Calculated properties

Calculations on the calcium aluminum oxide Ca$_{3}$Al$_{2}$O$_{6}$ in R3c, rhombohedral with r2SCAN yield a net moment of 0.00 μB per atom. With r2SCAN, we obtain for the gadolinium yttrium oxide Gd$_{3}$YO$_{6}$ in Ia-3, cubic a net moment of 0.00 μB per atom. With r2SCAN, we obtain for ordered Sc$_{3.5}$In$_{1.5}$N in I4/mmm, tetragonal a net moment of 0.00 μB per atom. With LDA, we obtain for the magnesium boride MgB$_{4}$ in Pnma, orthorhombic a net moment of 0.00 μB per atom. Calculations on brownmillerite Sr$_{2}$In$_{2}$O$_{5}$ with r²SCAN+rVV10 yield a net moment of 0.00 μB per atom. Calculations on CoGa3 in P42/mnm with revTPSS yield a net moment of 0.00 μB per atom. With r²SCAN+U, we obtain for the lanthanum copper oxide LaCu$_{7}$O$_{12}$ in Im-3, cubic a net moment of 0.00 μB per atom. Calculations on the calcium hafnium oxide CaHfO$_{3}$ in R3c, rhombohedral with r2SCAN yield a net moment of 0.00 μB per atom.